K2SnF6 (No. 164); r2SCAN; density 3.779 g cm⁻³; mean NN distance 2.151 Å; lattice parameter along the a axis 5.859 Å; length of lattice vector c 4.596 Å; mean Sn-site bond distance (CN = 6) 1.981 Å
CuZnO2 (No. 141); r2SCAN; density 6.979 g cm⁻³; mean NN distance 2.051 Å; lattice parameter along the a axis 4.305 Å; length of lattice vector c 8.263 Å; mean Cu-site bond distance (CN = 6) 2.114 Å
ZrSn3S7Te (No. 156); r²SCAN+rVV10; density 4.576 g cm⁻³; mean NN distance 2.608 Å; lattice parameter along the a axis 3.712 Å; length of lattice vector c 24.31 Å; mean Zr-site bond distance (CN = 6) 2.574 Å
ZrPt2S4Te2 (No. 12); r²SCAN+D3(BJ); density 6.926 g cm⁻³; mean NN distance 2.492 Å; lattice parameter along the a axis 18.40 Å; b-axis lattice constant 3.611 Å; length of lattice vector c 6.264 Å; cell angle beta (conventional cell) 94.71 deg
CoRuHf3Si4 (No. 8); r2SCAN; density 9.647 g cm⁻³; mean NN distance 2.432 Å; lattice parameter along the a axis 9.955 Å; b-axis lattice constant 3.918 Å; length of lattice vector c 7.544 Å; cell angle beta (conventional cell) 109.1 deg
Ir4Au5 (No. 139); r2SCAN; density 19.79 g cm⁻³; mean NN distance 2.702 Å; lattice parameter along the a axis 10.35 Å; length of lattice vector c 2.747 Å; mean Au-site bond distance (CN = 10) 2.815 Å
Ag2GeO3 (No. 44); r2SCAN; density 6.541 g cm⁻³; mean NN distance 1.902 Å; lattice parameter along the a axis 3.025 Å; b-axis lattice constant 11.46 Å; length of lattice vector c 4.929 Å; mean Ag-site bond distance (CN = 3) 2.290 Å
CeMn3B2 (No. 191); PBEsol; density 7.923 g cm⁻³; mean NN distance 2.238 Å; lattice parameter along the a axis 5.187 Å; length of lattice vector c 2.938 Å; mean Mn-site bond distance (CN = 4) 2.098 Å
SnFeH (No. 51); PBEsol; density 8.447 g cm⁻³; mean NN distance 1.928 Å; lattice parameter along the a axis 4.171 Å; b-axis lattice constant 3.254 Å; length of lattice vector c 5.086 Å; mean Sn-site bond distance (CN = 4) 2.427 Å
ordered In0.6Ga0.4P (No. 123); PBEsol; density 5.216 g cm⁻³; mean NN distance 2.477 Å; lattice parameter along the a axis 3.503 Å; length of lattice vector c 16.57 Å; avg. 1NN shell distance (P site) 3.252 Å
LaPdIn2Si (No. 107); r2SCAN; density 7.418 g cm⁻³; mean NN distance 2.657 Å; lattice parameter along the a axis 4.439 Å; length of lattice vector c 11.43 Å; mean In-site bond distance (CN = 4) 2.797 Å
ZnHgSi2P4 (I-4); PBEsol; density 4.688 g cm⁻³; mean NN distance 2.298 Å; lattice parameter along the a axis 5.476 Å; length of lattice vector c 10.54 Å; mean Zn-site bond distance (CN = 4) 2.367 Å
CsMgZn3As3 (No. 25); r2SCAN; density 4.985 g cm⁻³; mean NN distance 2.687 Å; lattice parameter along the a axis 4.198 Å; b-axis lattice constant 4.281 Å; length of lattice vector c 10.72 Å; mean Mg-site bond distance (CN = 9) 2.859 Å
NiMn2S4 (No. 12); PBEsol (remark: not the ground state); density 5.280 g cm⁻³; mean NN distance 2.243 Å; lattice parameter along the a axis 11.66 Å; b-axis lattice constant 3.185 Å; length of lattice vector c 5.538 Å; cell angle beta (conventional cell) 114.9 deg
WPt7 (No. 225); PBEsol; density 21.37 g cm⁻³; mean NN distance 2.771 Å; lattice parameter along the a axis 7.839 Å; mean Pt-site bond distance (CN = 12) 2.771 Å
IrMn7 (No. 225), +1% uniaxial strain along [001]; PBEsol; density 10.94 g cm⁻³; mean NN distance 2.481 Å; shortest center-to-vertex distance in the Ir coordination polyhedron 2.481 Å; distance from iridium to the furthest atom in its first coordination sphere 2.498 Å; average lateral strain -0.344 %
Mg4Au3Ge (No. 166); r2SCAN; density 8.923 g cm⁻³; mean NN distance 2.813 Å; lattice parameter along the a axis 4.634 Å; length of lattice vector c 22.84 Å; avg. 1NN shell distance (Au site) 2.987 Å
Ce6IrO12 (No. 148); PBEsol; density 7.500 g cm⁻³; mean NN distance 2.188 Å; lattice parameter along the a axis 10.02 Å; length of lattice vector c 9.366 Å; mean Ce-site bond distance (CN = 7) 2.356 Å
Zn4NiMnGa2 (No. 123); r2SCAN (remark: not the ground state); density 7.535 g cm⁻³; mean NN distance 2.616 Å; lattice parameter along the a axis 4.608 Å; length of lattice vector c 5.340 Å; mean Mn-site bond distance (CN = 10) 2.683 Å
Ta4WSe10 (No. 160); r²SCAN+rVV10; density 8.597 g cm⁻³; mean NN distance 2.581 Å; lattice parameter along the a axis 3.423 Å; length of lattice vector c 96.94 Å; mean Ta-site bond distance (CN = 6) 2.587 Å
Sc4IrCo (No. 123); PBEsol; density 6.295 g cm⁻³; mean NN distance 2.699 Å; lattice parameter along the a axis 3.086 Å; length of lattice vector c 11.94 Å; mean Ir-site bond distance (CN = 8) 2.744 Å
TiSiO4 (No. 119); r2SCAN; density 3.854 g cm⁻³; mean NN distance 1.795 Å; lattice parameter along the a axis 3.602 Å; length of lattice vector c 9.296 Å; mean Si-site bond distance (CN = 6) 1.798 Å
TaVPt2 (No. 123); PBEsol; density 17.43 g cm⁻³; mean NN distance 2.715 Å; lattice parameter along the a axis 2.732 Å; length of lattice vector c 23.83 Å; mean Ta-site bond distance (CN = 12) 2.801 Å
TiPdTe4 (No. 8); r²SCAN+rVV10; density 6.889 g cm⁻³; mean NN distance 2.684 Å; lattice parameter along the a axis 13.85 Å; b-axis lattice constant 3.880 Å; length of lattice vector c 6.499 Å; cell angle beta (conventional cell) 113.4 deg
Ge2Sn2S3Se (No. 166); r2SCAN; density 5.122 g cm⁻³; mean NN distance 2.802 Å; lattice parameter along the a axis 3.987 Å; length of lattice vector c 39.40 Å; mean Ge-site bond distance (CN = 6) 2.744 Å
Re7Fe (Fm-3m); PBEsol; density 19.98 g cm⁻³; mean NN distance 2.713 Å; lattice parameter along the a axis 7.674 Å; mean Re-site bond distance (CN = 12) 2.713 Å
MgCu2GeTe4 (No. 38); r2SCAN; density 5.319 g cm⁻³; mean NN distance 2.591 Å
ScSiS3 (No. 148); HSE06+D3; density 2.593 g cm⁻³; mean NN distance 2.231 Å; lattice parameter along the a axis 6.189 Å; length of lattice vector c 19.60 Å; avg. 1NN shell distance (S site) 2.135 Å
YGe2 (No. 139); r2SCAN; density 6.170 g cm⁻³; mean NN distance 2.813 Å; lattice parameter along the a axis 3.561 Å; length of lattice vector c 9.942 Å; minimum pair distance r_min around Y sites 3.000 Å
Cd3ZnS2Te2 (No. 160); r2SCAN; density 5.266 g cm⁻³; mean NN distance 2.542 Å; lattice parameter along the a axis 4.315 Å; length of lattice vector c 42.35 Å; mean Zn-site bond distance (CN = 4) 2.568 Å
TaMnCoAl (No. 216), +0.8% biaxial strain in the (110) plane; HSE06; density 10.38 g cm⁻³; mean NN distance 2.546 Å; shortest center-to-vertex distance in the Al coordination polyhedron 2.545 Å; distance from aluminum to the furthest atom in its first coordination sphere 2.569 Å; out-of-plane strain ε⊥ for the (110) orientation -0.431 %
Rh3Co (No. 221), -1.5% uniaxial strain along [110]; PBEsol; density 11.93 g cm⁻³; mean NN distance 2.593 Å; shortest center-to-vertex distance in the Rh coordination polyhedron 2.593 Å; distance from rhodium to the furthest atom in its first coordination sphere 2.634 Å; average lateral strain 0.374 %